Simulation summary

Within DFT (PBEsol), KRbLiHgF6 (P4/nmm) is found to have an electronic DOS in a window of about ±0.4 eV centered on the Fermi energy of 0.451 states/eV per atom and an energy relative to the F-43m ordering of -1.117 meV atom⁻¹. Within DFT-LDA, RuSi2 (Pnnm) (on the lattice of CoSi2) is found to have an electronic DOS in a window of about ±0.4 eV centered on the Fermi energy of 0.524 states/eV per atom. ZrMo3S8 (Imm2) (+2% biaxial strain parallel to (010), zero out-of-plane strain) was studied in r2SCAN+D3(BJ) (remark: doubtful: the average over energy may be far from the value at the Fermi level itself, and can even change the other way), where its electronic DOS in a window of about ±0.4 eV centered on the Fermi energy equals 0.283 states/eV per atom. Within DFT (PBEsol), MoAu4 (C2/m) (+1% isotropic strain within the (010) plane) is found to have an electronic DOS in a window of about ±0.4 eV centered on the Fermi energy of 0.827 states/eV per atom, a largest local magnetic moment (spin contribution) of 1.385 Bohr magnetons, a strain energy of 1.121 meV atom⁻¹ and a mean in-plane stress (negative in compression) of 1.084 GPa.